Relaxed structures from a DFT study of a Si vacancy near the interface of HfO2/SiO2 on Si(110)

They can include metastable forms and reference structures, such as a clean host or a free molecule. Learned potentials proposed many of the starting structures, and made any amorphous part.

A periodic cell (H4Hf34O130Si121, charge +2), relaxed in r2SCAN:
289
Lattice="10.8885 0 0 0 11.549 0 -0.6497 0.8591 35.8661" pbc="T T T"
Si 2.37 5.865 0.155
Si 7.994 6.027 0.228
Si 6.667 7.989 0.239
Si 2.535 9.881 0.213
Si 6.734 3.99 0.325
Si 1.164 7.929 0.287
Si 7.851 10.06 0.333
Si 1.21 0.237 0.532
Si 6.452 0.421 0.526
Si 8.08 2.077 0.492
Si 2.54 2.163 0.461
Si 1.067 3.975 0.592
Si 3.89 5.971 2.076
Si 9.315 6.008 2.225
Si 5.284 7.914 2.175
Si 3.871 9.823 2.206
Si 9.317 9.863 2.238
Si 5.325 4.088 2.261
Si 10.718 7.932 2.26
Si 5.124 0.246 2.406
Si 10.755 0.177 2.432
Si 9.434 2.109 2.386
Si 3.86 2.234 2.4
Si 10.648 4.084 2.513
Si 2.559 6.004 4.131
Si 6.611 7.907 4.147
Si 6.617 0.178 4.226
Si 7.956 2.138 4.194
Si 6.636 4.091 4.21
Si 8.016 5.989 4.17
Si 1.188 7.929 4.182
Si 2.577 9.817 4.185
Si 7.993 9.811 4.18
Si 1.242 0.202 4.279
Si 2.467 2.212 4.326
Si 1.098 4.167 4.43
Si 5.286 0.201 6.141
Si 3.943 2.143 6.144
Si 5.285 4.073 6.126
Si 3.922 5.995 6.076
Si 9.413 5.97 6.05
Si 5.295 7.896 6.083
Si 10.773 7.878 6.129
Si 3.938 9.821 6.118
Si 9.325 9.787 6.131
Si 10.763 0.158 6.154
Si 9.201 1.901 6.16
Si 2.583 2.094 8.042
Si 6.635 4.062 8.048
Si 8.073 5.929 7.995
Si 2.598 6 8.039
Si 6.652 7.862 7.989
Si 1.223 11.724 8.05
Si 8 2.151 8.148
Si 1.223 7.92 8.068
Si 2.604 9.819 8.065
Si 7.988 9.795 8.071
Si 6.633 11.739 8.06
Si 1.343 4.053 8.238
Si 9.431 5.997 9.904
Si 5.283 7.87 9.928
Si 10.7 11.71 9.884
Si 9.421 2.11 10.036
Si 3.888 2.158 10.037
Si 5.32 4.035 10.004
Si 3.922 5.93 10.046
Si -0.125 7.918 9.982
Si 3.933 9.819 10.027
Si 9.347 9.808 9.995
Si 5.275 11.757 9.987
Si -0.154 4.063 10.052
Si 6.86 4.025 11.815
Si 8.103 5.993 11.8
Si 6.711 7.869 11.772
Si 1.135 11.717 11.759
Si 2.364 2.158 11.852
Si 1.254 7.87 11.891
Si 6.668 11.782 11.881
Si 8.12 2.063 12
Si 2.554 5.939 11.997
Si 2.551 9.835 11.985
Si 8.035 9.821 11.962
Si 1.047 4.067 12.14
Si 5.367 4.097 13.534
Si 5.152 0.448 13.64
Si 3.824 2.345 13.607
Si 5.404 8.002 13.683
Si -0.109 11.715 13.719
Si 4.076 6.015 13.818
Si 9.283 5.999 13.816
Si -0.058 7.777 13.811
Si 4.124 9.921 13.781
Si 9.508 9.69 13.87
Si 9.233 1.894 14.141
Si 10.442 3.997 14.181
O 1.265 11.882 14.658
H 5.865 0.763 14.879
H 8.268 6.216 14.884
O 6.42 8.326 14.919
O 3.269 2.796 15.118
O 5.623 3.949 15.193
O 0.863 7.787 15.193
O 3.506 5.479 15.291
O 8.787 9.325 15.304
O 8.242 1.473 15.396
O 3.904 9.666 15.393
O 0.27 4.245 15.656
Si 4.1 4.032 15.863
Si 7.293 9.223 15.948
O 6.857 10.787 16.064
Si 1.281 11.541 16.238
O 0.464 10.149 16.331
Si 7.62 0.57 16.639
Si 0.939 8.62 16.581
Si 3.47 9.905 16.923
O 2.734 11.352 16.899
O 0.519 1.147 17.001
Si -0.118 4.51 17.209
O 2.431 8.68 17.201
O 9.412 5.391 17.339
O 7.179 8.484 17.349
O 4.047 3.914 17.438
O 6.532 1.401 17.521
O 8.803 11.627 17.622
O -0.056 8.04 17.676
O 10.426 3.161 18.016
O 1.077 5.266 17.992
O 4.551 9.93 18.117
Si 0.487 1.925 18.402
O 7.056 5.888 18.62
Si 8.645 5.757 18.701
O 1.944 2.31 19.002
Si 6.514 1.799 19.113
O 8.99 7.331 19.156
Hf 6.854 7.93 19.203
Si 10.484 8.008 19.24
O 7.31 3.166 19.325
Hf 3.659 3.716 19.374
Hf 9.122 11.131 19.505
O -0.106 1.007 19.63
Si 1.265 5.553 19.606
O 5.006 2.052 19.748
O 4.778 7.903 19.664
Si 4.239 9.481 19.675
O 2.85 5.583 19.839
O 7.721 9.621 19.876
O 7.264 0.607 19.965
O 0.605 6.997 19.981
O 10.388 9.451 19.964
O 9.005 4.981 20.075
O 2.74 9.81 20.124
O 0.586 4.371 20.465
O 5.034 4.778 20.505
Hf 7.01 4.543 20.727
O 5.243 10.113 20.767
O 6.719 6.719 21.003
Hf 1.62 1.457 21.077
O 3.002 2.958 21.142
Hf 4.497 6.639 21.429
O 9.043 11.294 21.532
Hf 6.924 10.765 21.625
O 3.187 12.031 21.794
Hf 10.108 4.656 21.922
Hf 4.598 2.107 21.997
O 3.096 7.965 22.014
O 0.731 11.199 21.988
O 6.404 3.054 22.052
O 9.561 7.443 22.078
Hf 2.499 9.996 22.146
Hf 10.008 9.431 22.233
O 8.089 5.024 22.525
O 7.809 9.205 22.592
O 5.666 12.011 22.63
O 9.455 2.87 22.678
O 1.023 2.165 22.823
O 3.408 5.572 22.796
Hf 7.753 7.123 22.811
O 0.957 8.782 22.948
O 0.531 5.543 22.991
O 5.619 7.399 23.097
Hf 10.146 0.88 23.233
Hf 1.789 6.978 23.457
O 3.763 2.892 23.727
Hf 7.59 2.909 23.748
O 3.796 10.018 23.759
O 8.239 0.972 23.888
O 9.798 10.487 23.892
O 5.991 4.687 24.438
Hf 4.024 4.837 24.538
Hf 4.893 8.489 24.62
O 6.303 10.124 24.619
Hf 4.983 11.675 24.581
Hf 1.913 2.297 24.742
O 6.055 1.88 24.791
O 8.349 6.746 24.752
O 3.343 7.119 24.832
O 0.192 1.147 25.01
O 3.138 0.768 25.255
O 2.086 4.28 25.273
O 0.69 6.814 25.361
Hf 8.291 10.541 25.409
O 7.971 3.52 25.644
Hf 7.163 5.449 26.007
O 5.872 7.082 25.997
O 9.75 9.239 26.018
Hf 9.806 7.355 26.123
O 8.869 12.036 26.491
O 4.526 9.238 26.6
O 5.287 11.808 26.639
Hf 6.458 2.346 26.736
O 3.896 5.418 26.652
Hf 1.752 5.683 26.804
O 1.601 2.046 26.88
Hf -0.105 12.065 27.048
O 7.385 9.809 27.065
O 4.405 2.565 27.174
O 8.586 6.147 27.331
Hf 3.26 0.792 27.4
O 6.235 4.281 27.393
O 1.743 10.837 27.376
Hf 4.47 7.339 27.461
O 0.142 4.663 27.565
O 2.458 7.554 27.609
Hf 5.748 10.201 27.916
O -0.111 7.405 27.989
Hf 1.126 9.041 28.259
Hf 4.399 4.179 28.405
O -0.421 1.743 28.497
O 6.796 1.676 28.537
O 2.46 4.563 28.476
O -0.501 10.451 28.472
Hf 1.041 3.044 28.683
O 5.365 8.503 28.949
Hf 9.774 5.668 28.966
O 4.91 6.055 29.032
O 4.301 11.43 29.011
O 2.638 1.833 29.254
O 8.02 11.304 29.634
O 8.249 4.63 29.734
Si 9.477 10.624 29.807
Si 7.298 1.169 29.971
O 0.192 4.322 30.137
O 1.722 8.969 30.085
O 4.678 3.29 30.308
O 9.136 9.148 30.266
Hf 4.103 1.134 30.569
O 8.34 2.192 30.642
O 9.761 6.734 30.65
Hf 5.355 7.216 30.632
O 6.026 0.915 30.932
O -0.51 11.432 30.883
Si 8.161 3.746 31.073
O 7.221 7.492 31.086
Si 8.779 7.885 31.177
O 3.981 8.388 31.387
Si 2.387 8.479 31.489
O 0.408 2.287 31.653
Si 0.036 3.875 31.698
Si 5.179 4.05 31.696
O 4.806 5.593 31.715
O 6.775 3.897 31.89
O 1.782 7.031 31.912
Si -0.25 0.869 32.113
O 9.379 4.077 32.122
O 3.256 11.783 32.108
O 1.079 4.636 32.681
O 9.041 8.366 32.712
O 1.986 9.49 32.684
O 4.396 3.118 32.812
O 9.251 1.098 32.921
Si 2.254 11.022 33.111
O 0.817 11.758 33.128
Si 1.276 6.176 33.165
O -0.174 6.624 33.715
Si 9.578 7.7 34.047
Si 4.317 3.093 34.425
Si 8.918 1.165 34.478
O 2.263 6.374 34.479
O 2.746 10.961 34.685
O 8.387 6.925 34.836
O 8.102 2.513 34.901
O 2.781 3.12 34.944
O 5.082 4.439 34.946
H 5.097 8.824 34.93
O 8.113 11.359 34.898
O 4.988 1.728 35.017
O 10.223 8.854 34.999
O -0.571 1.268 35.251
H -0.61 4.66 35.39

A periodic cell (H4Hf34O130Si121, charge +2), relaxed in r2SCAN:
289
Lattice="10.8885 0 0 0 11.549 0 -0.6497 0.8591 35.8661" pbc="T T T"
Si 2.406 5.854 0.141
Si 8.03 5.999 0.246
Si 6.718 7.972 0.236
Si 2.565 9.868 0.229
Si 6.771 3.962 0.325
Si 1.189 7.918 0.297
Si 7.901 10.035 0.314
Si 2.589 2.139 0.44
Si 1.239 0.226 0.546
Si 6.502 0.378 0.507
Si 8.109 2.048 0.499
Si 1.111 3.946 0.529
Si 3.94 5.967 2.049
Si 5.322 7.905 2.165
Si 3.902 9.806 2.215
Si 3.946 2.184 2.342
Si 5.368 4.073 2.256
Si 9.346 5.991 2.259
Si 10.729 7.925 2.265
Si 9.322 9.855 2.253
Si 5.194 0.214 2.392
Si 10.768 0.167 2.437
Si 9.444 2.098 2.408
Si 10.688 4.059 2.439
Si 2.603 6.006 4.071
Si 6.64 0.204 4.243
Si 2.554 2.147 4.225
Si 6.671 4.076 4.213
Si 8.027 5.987 4.197
Si 1.19 7.902 4.19
Si 6.619 7.893 4.158
Si 2.571 9.799 4.18
Si 7.987 9.812 4.202
Si 1.246 0.187 4.289
Si 8.005 2.135 4.253
Si 1.254 4.098 4.285
Si 10.723 0.197 6.145
Si 3.929 2.157 6.121
Si 5.298 4.066 6.117
Si 3.896 5.955 6.061
Si 5.264 7.888 6.09
Si 10.736 7.924 6.129
Si 3.92 9.816 6.119
Si 9.339 9.83 6.137
Si 5.277 0.192 6.154
Si 9.405 2.152 6.201
Si 10.754 4.098 6.155
Si 9.382 6.011 6.154
Si 1.2 0.227 8.026
Si 2.603 2.123 8.031
Si 2.555 5.939 8.02
Si 7.968 5.986 8.024
Si 6.587 7.896 8.02
Si 6.623 0.22 8.07
Si 7.997 2.147 8.1
Si 6.622 4.056 8.058
Si 1.189 7.885 8.052
Si 2.592 9.82 8.07
Si 7.961 9.813 8.063
Si 9.412 6.061 9.86
Si 5.215 7.863 9.932
Si 10.698 11.731 9.885
Si 9.365 2.106 10.023
Si 3.844 2.181 10.019
Si 5.301 4.033 10.006
Si 3.853 5.89 10.027
Si -0.131 7.961 9.991
Si 3.896 9.828 10.047
Si 9.324 9.837 9.981
Si 5.242 11.763 9.97
Si 10.517 4.104 10.352
Si 2.33 2.175 11.849
Si 6.832 4.012 11.818
Si 8.113 5.954 11.814
Si 6.7 7.858 11.755
Si 1.105 11.734 11.773
Si 1.236 7.888 11.904
Si 6.63 11.767 11.872
Si 8.078 2.053 12.018
Si 2.53 5.958 12.01
Si 8.014 9.816 11.952
Si 2.526 9.854 12
Si 1.019 4.093 12.226
Si 5.35 4.104 13.544
Si 5.132 0.459 13.641
Si 3.796 2.359 13.6
Si 5.408 7.994 13.684
Si -0.144 11.726 13.726
Si 4.061 6.019 13.825
Si 9.281 6.004 13.835
Si -0.079 7.794 13.818
Si 4.117 9.925 13.781
Si 9.479 9.696 13.874
Si 9.199 1.9 14.155
Si 10.422 3.993 14.234
O 1.232 11.887 14.663
H 5.846 0.786 14.877
H 8.25 6.221 14.888
O 6.411 8.326 14.923
O 3.241 2.807 15.111
O 5.599 3.946 15.202
O 0.844 7.799 15.198
O 3.488 5.486 15.298
O 8.768 9.333 15.312
O 8.216 1.479 15.413
O 3.911 9.65 15.392
O 0.259 4.224 15.698
Si 4.074 4.034 15.87
Si 7.276 9.228 15.959
O 6.834 10.791 16.07
Si 1.266 11.546 16.242
O 0.446 10.155 16.349
Si 0.925 8.627 16.59
Si 7.601 0.568 16.654
Si 3.464 9.904 16.919
O 2.731 11.352 16.875
O 0.518 1.154 17.015
Si -0.129 4.502 17.247
O 2.422 8.684 17.197
O 4.018 3.91 17.443
O 9.404 5.387 17.356
O 7.163 8.487 17.357
O 6.516 1.399 17.537
O 8.788 11.624 17.629
O -0.061 8.038 17.687
O 1.069 5.264 18.015
O 10.413 3.156 18.055
O 4.537 9.934 18.119
Si 0.483 1.921 18.422
O 7.048 5.894 18.628
Si 8.636 5.761 18.716
O 1.941 2.308 19.019
Si 6.508 1.801 19.127
O 8.985 7.335 19.166
Hf 6.846 7.933 19.217
O 7.303 3.169 19.332
Si 10.479 8.01 19.253
Hf 3.654 3.717 19.388
Hf 9.117 11.131 19.515
O -0.106 0.995 19.644
Si 1.262 5.557 19.627
O 4.772 7.908 19.67
Si 4.233 9.487 19.681
O 5.001 2.055 19.76
O 2.848 5.587 19.855
O 7.718 9.623 19.882
O 7.261 0.612 19.978
O 0.601 7.002 19.995
O 10.385 9.453 19.974
O 8.999 4.985 20.088
O 2.736 9.815 20.134
O 0.583 4.376 20.485
O 5.031 4.78 20.512
Hf 7.005 4.544 20.739
O 5.243 10.119 20.766
O 6.716 6.721 21.012
Hf 1.619 1.454 21.093
O 3 2.96 21.155
Hf 4.494 6.641 21.44
O 9.04 11.294 21.541
Hf 6.922 10.767 21.636
O 3.187 12.031 21.807
Hf 10.104 4.665 21.939
Hf 4.596 2.108 22.011
O 3.094 7.968 22.023
O 0.73 11.199 22.001
O 6.402 3.054 22.061
O 9.559 7.44 22.088
Hf 10.007 9.431 22.244
Hf 2.498 9.996 22.16
O 8.083 5.026 22.537
O 7.807 9.204 22.597
O 5.666 12.011 22.64
O 9.457 2.875 22.69
O 1.025 2.165 22.837
O 3.409 5.574 22.806
Hf 7.75 7.124 22.824
O 0.531 5.545 23.006
O 0.956 8.782 22.96
O 5.618 7.401 23.106
Hf 10.147 0.882 23.248
Hf 1.79 6.978 23.471
O 3.767 2.895 23.738
Hf 7.59 2.914 23.758
O 3.798 10.018 23.769
O 8.24 0.977 23.897
O 9.796 10.489 23.9
O 5.996 4.687 24.449
Hf 4.029 4.84 24.549
Hf 4.897 8.492 24.633
O 6.307 10.124 24.628
Hf 4.987 11.676 24.593
O 6.059 1.881 24.801
Hf 1.918 2.298 24.755
O 8.354 6.747 24.761
O 3.348 7.12 24.842
O 0.196 1.148 25.021
O 3.144 0.77 25.265
O 2.092 4.281 25.282
O 0.697 6.817 25.371
Hf 8.293 10.541 25.424
O 7.978 3.522 25.652
Hf 7.17 5.45 26.02
O 5.879 7.083 26.005
O 9.752 9.239 26.025
Hf 9.813 7.356 26.133
O 8.877 12.038 26.501
O 4.53 9.238 26.61
O 5.293 11.807 26.648
Hf 6.468 2.345 26.746
O 3.905 5.418 26.659
Hf 1.759 5.682 26.815
O 1.61 2.048 26.891
O 7.39 9.812 27.079
Hf -0.097 12.065 27.06
O 4.416 2.565 27.181
O 8.594 6.148 27.341
Hf 3.27 0.795 27.414
O 6.246 4.28 27.405
O 1.753 10.84 27.384
Hf 4.478 7.338 27.471
O 0.151 4.664 27.573
O 2.466 7.552 27.617
Hf 5.751 10.202 27.929
O -0.102 7.409 27.997
Hf 1.139 9.045 28.266
Hf 4.408 4.178 28.414
O -0.411 1.744 28.508
O 6.814 1.666 28.541
O 2.469 4.562 28.484
O -0.491 10.447 28.477
Hf 1.052 3.043 28.698
Hf 9.787 5.673 28.977
O 4.918 6.054 29.039
O 5.373 8.501 28.956
O 4.312 11.434 29.023
O 2.654 1.838 29.265
O 8.041 11.302 29.65
O 8.268 4.63 29.741
Si 9.499 10.625 29.82
Si 7.318 1.167 29.978
O 0.208 4.332 30.14
O 1.749 8.983 30.086
O 4.705 3.292 30.309
O 9.164 9.153 30.297
Hf 4.122 1.138 30.584
O 8.359 2.192 30.646
Hf 5.368 7.213 30.64
O 9.774 6.735 30.662
O 6.045 0.915 30.938
O -0.477 11.438 30.881
Si 8.185 3.745 31.081
O 7.235 7.495 31.079
Si 8.793 7.884 31.194
O 4.005 8.397 31.394
Si 2.411 8.486 31.489
O 0.44 2.292 31.642
Si 0.063 3.879 31.702
Si 5.206 4.047 31.7
O 4.825 5.589 31.724
O 6.801 3.902 31.898
O 1.81 7.03 31.89
Si -0.215 0.874 32.111
O 9.405 4.074 32.128
O 3.29 11.772 32.119
O 1.112 4.64 32.676
O 9.03 8.351 32.736
O 2.003 9.487 32.69
O 4.434 3.095 32.804
O 9.288 1.103 32.919
Si 2.281 11.016 33.121
O 0.851 11.763 33.124
Si 1.309 6.183 33.152
O -0.14 6.632 33.695
Si 9.605 7.691 34.06
Si 4.353 3.058 34.418
Si 8.968 1.152 34.481
O 2.301 6.391 34.458
O 2.767 10.95 34.694
O 8.146 2.492 34.912
O 2.809 3.07 34.907
O 8.445 6.893 34.871
H 5.144 8.793 34.93
O 8.188 11.33 34.894
O 5.027 1.695 35.005
O 5.108 4.407 34.951
O -0.635 8.848 35.002
O -0.517 1.264 35.242
H -0.525 4.611 35.294

A periodic cell (H4Hf34O130Si121, charge -1, net moment 1 μB), relaxed in r2SCAN:
289
Lattice="10.8885 0 0 0 11.549 0 -0.6497 0.8591 35.8661" pbc="T T T"
Si 2.465 5.938 0.262
Si 8.053 6.083 0.331
Si 1.184 7.978 0.338
Si 6.83 8.12 0.256
Si 2.5 9.975 0.267
Si 6.79 4.066 0.386
Si 8.025 10.175 0.37
Si 1.256 0.385 0.599
Si 6.625 0.492 0.586
Si 2.696 2.217 0.551
H 10.862 3.925 0.644
Si 8.194 2.228 0.659
Si 1.377 4.065 1.138
Si 4.082 6.106 2.048
Si 5.354 8.077 2.105
Si 3.888 9.9 2.189
Si 5.394 4.129 2.297
Si 10.718 8.051 2.293
Si 9.357 10.02 2.33
Si 5.284 0.228 2.424
Si 4.063 2.183 2.415
Si 9.29 6.144 2.365
Si 10.752 0.389 2.484
Si 9.416 2.351 2.672
Si 1.504 4.152 3.513
Si 10.14 4.414 3.788
Si 2.707 6.094 4
Si 2.591 2.194 4.23
Si 7.809 6.232 4.169
Si 1.239 7.947 4.165
Si 6.486 8.098 4.152
Si 2.587 9.862 4.184
Si 1.261 0.249 4.306
Si 6.629 0.24 4.335
Si 6.663 4.16 4.259
Si 8.001 9.894 4.259
Si 7.951 2.169 4.444
Si 9.394 5.832 5.805
Si 5.262 4.095 6.136
Si 3.865 5.986 6.082
Si 10.746 7.789 6.064
Si 5.209 7.926 6.106
Si 9.401 9.762 6.141
Si 5.225 0.22 6.188
Si 10.717 0.195 6.161
Si 3.899 2.182 6.174
Si 3.885 9.844 6.16
Si 9.486 2.212 6.275
Si 0.989 3.944 7.921
Si 8.099 5.849 7.863
Si 6.676 7.793 7.938
Si 6.647 4.003 8.037
Si 2.46 5.832 8.007
Si 1.194 7.822 8.014
Si 7.978 9.759 8.033
Si 1.215 11.713 8.028
Si 2.499 2.145 8.06
Si 8.015 2.083 8.104
Si 2.521 9.77 8.066
Si 6.633 11.716 8.066
Si 9.413 5.92 9.824
Si 5.266 7.793 9.869
Si -0.166 7.859 9.927
Si 10.67 11.695 9.855
Si 3.871 2.098 9.98
Si 9.384 2.092 10.027
Si -0.144 4.013 9.995
Si 5.297 3.984 9.974
Si 3.876 5.865 9.952
Si 3.918 9.751 9.985
Si 9.338 9.769 9.957
Si 5.246 11.703 9.963
Si 8.083 5.94 11.726
Si 6.683 7.812 11.735
Si 1.121 11.682 11.723
Si 2.362 2.126 11.826
Si 6.832 3.975 11.789
Si 1.226 7.813 11.837
Si 2.539 5.89 11.941
Si 2.516 9.78 11.928
Si 8.006 9.768 11.914
Si 6.643 11.719 11.85
Si 8.084 2.009 11.979
Si 1.017 4.024 12.081
Si 5.356 4.054 13.518
Si 5.127 0.386 13.606
Si 3.812 2.296 13.587
Si 5.371 7.955 13.642
Si 9.275 5.946 13.744
Si -0.088 7.741 13.75
Si 4.077 9.866 13.718
Si -0.138 11.665 13.674
Si 4.049 5.961 13.771
Si 9.473 9.643 13.808
Si 9.215 1.857 14.091
Si 10.447 3.95 14.118
O 1.224 11.804 14.66
H 8.265 6.163 14.821
H 5.824 0.637 14.872
O 6.349 8.296 14.929
O 3.263 2.737 15.125
O 5.611 3.917 15.198
O 0.813 7.777 15.171
O 3.476 5.439 15.273
O 8.751 9.3 15.271
O 8.237 1.438 15.394
O 3.831 9.642 15.355
O 0.24 4.201 15.645
Si 4.08 3.997 15.824
Si 7.267 9.185 15.904
O 6.837 10.742 16.12
Si 1.239 11.499 16.231
O 0.402 10.125 16.408
Si 7.602 0.548 16.608
Si 0.896 8.589 16.554
Si 3.424 9.862 16.877
O 2.685 11.308 16.921
O 0.504 1.128 17.001
Si -0.138 4.475 17.177
O 2.388 8.64 17.192
O 9.396 5.363 17.349
O 7.176 8.439 17.328
O 4.024 3.898 17.424
O 6.52 1.383 17.516
O 8.777 11.629 17.636
O -0.078 7.979 17.669
O 10.409 3.146 18.034
O 1.053 5.225 17.992
O 4.512 9.877 18.084
Si 0.471 1.906 18.389
O 7.04 5.851 18.642
Si 8.633 5.73 18.701
O 1.929 2.295 19.006
Si 6.503 1.779 19.094
O 8.966 7.306 19.166
Hf 6.841 7.914 19.156
Si 10.468 7.977 19.224
O 7.296 3.145 19.333
Hf 3.641 3.693 19.333
Hf 9.118 11.117 19.482
O -0.111 0.992 19.635
Si 1.243 5.521 19.594
Si 4.208 9.454 19.639
O 4.995 2.035 19.744
O 4.761 7.879 19.663
O 2.829 5.558 19.839
O 7.7 9.605 19.858
O 7.252 0.595 19.964
O 0.574 6.96 19.985
O 10.369 9.42 19.957
O 8.991 4.964 20.088
O 2.714 9.774 20.117
O 0.574 4.345 20.479
O 5.012 4.755 20.5
Hf 6.99 4.531 20.718
O 5.208 10.109 20.728
O 6.689 6.695 21.009
Hf 1.604 1.456 21.067
O 2.989 2.943 21.139
Hf 4.482 6.616 21.409
O 9.025 11.277 21.527
Hf 6.897 10.741 21.579
O 3.171 12.013 21.774
Hf 10.092 4.65 21.919
Hf 4.583 2.089 21.975
O 3.08 7.945 22.012
O 0.717 11.183 21.986
O 6.387 3.039 22.054
O 9.541 7.422 22.081
Hf 2.485 9.981 22.128
Hf 9.984 9.412 22.212
O 8.069 5.004 22.535
O 7.783 9.188 22.566
O 5.656 11.989 22.619
O 9.447 2.854 22.67
O 1.015 2.14 22.835
O 3.394 5.558 22.801
Hf 7.723 7.113 22.798
O 0.938 8.767 22.936
O 0.516 5.534 22.994
O 5.595 7.395 23.099
Hf 10.137 0.858 23.226
Hf 1.778 6.968 23.448
O 3.748 2.871 23.727
Hf 7.582 2.905 23.738
O 3.786 10.01 23.749
O 8.242 0.972 23.91
O 9.772 10.464 23.878
O 5.972 4.686 24.434
Hf 4.005 4.814 24.536
Hf 4.875 8.482 24.621
O 6.294 10.115 24.619
Hf 4.983 11.665 24.575
O 8.328 6.761 24.747
O 6.043 1.876 24.776
Hf 1.904 2.27 24.751
O 3.321 7.122 24.834
O 0.184 1.109 25.013
O 3.137 0.745 25.265
O 2.071 4.258 25.275
O 0.676 6.801 25.36
Hf 8.285 10.536 25.405
O 7.954 3.522 25.636
Hf 7.148 5.454 25.998
O 5.853 7.079 25.999
O 9.763 9.251 26.022
Hf 9.798 7.362 26.114
O 8.856 12.02 26.507
O 3.879 5.416 26.65
O 4.517 9.241 26.609
O 5.308 11.809 26.641
Hf 6.435 2.351 26.724
Hf 1.742 5.67 26.804
O 1.59 2.024 26.887
O 7.377 9.764 27.039
Hf -0.112 12.046 27.06
O 4.385 2.566 27.161
O 8.581 6.143 27.311
Hf 3.259 0.78 27.413
O 6.211 4.29 27.377
O 1.727 10.826 27.408
Hf 4.454 7.338 27.47
O 0.142 4.648 27.558
O 2.442 7.547 27.627
Hf 5.762 10.191 27.926
O -0.126 7.405 27.977
Hf 1.101 9.031 28.297
Hf 4.394 4.167 28.422
O -0.437 1.744 28.487
O 6.758 1.747 28.547
O 2.456 4.539 28.469
O 10.357 10.438 28.501
Hf 1.03 3.032 28.713
O 5.374 8.493 28.948
Hf 9.768 5.665 28.959
O 4.894 6.049 29.032
O 4.305 11.427 29.011
O 2.635 1.819 29.248
O 7.938 11.3 29.536
O 8.262 4.595 29.693
Si 9.397 10.626 29.805
Si 7.268 1.177 29.954
O 0.215 4.372 30.122
O 1.661 8.936 30.127
O 4.653 3.285 30.33
O 9.034 9.169 30.301
Hf 4.092 1.133 30.59
O 8.335 2.171 30.623
O 9.725 6.758 30.603
Hf 5.335 7.2 30.653
O 6.017 0.908 30.932
O 10.219 11.488 30.885
Si 8.174 3.731 31.05
O 7.196 7.473 31.129
Si 8.754 7.879 31.213
O 3.936 8.357 31.36
O 0.409 2.3 31.539
Si 2.347 8.46 31.541
Si 0.061 3.894 31.685
Si 5.182 4.038 31.726
O 4.797 5.581 31.711
O 6.787 3.908 31.846
O 1.733 7.031 31.991
Si -0.302 0.926 32.095
O 9.395 4.088 32.077
O 3.24 11.79 32.102
O 1.11 4.614 32.677
O 9.087 8.312 32.73
O 2.009 9.506 32.711
O 4.454 3.119 32.86
O 9.274 1.284 32.964
O 0.781 11.749 33.023
Si 2.225 11.051 33.132
Si 1.259 6.142 33.253
O -0.227 6.497 33.752
Si 9.604 7.656 34.098
Si 4.414 3.147 34.498
O 2.234 6.371 34.542
Si 9.08 1.344 34.566
O 2.68 11.06 34.692
O 5.183 4.512 34.946
O 8.393 6.943 34.88
H 5.318 8.941 34.898
O 2.867 3.174 34.973
O -0.568 8.821 34.959
O 8.381 11.489 34.992
O -0.323 1.499 35.143
O 5.13 1.81 35.078
O 8.277 2.662 35.073
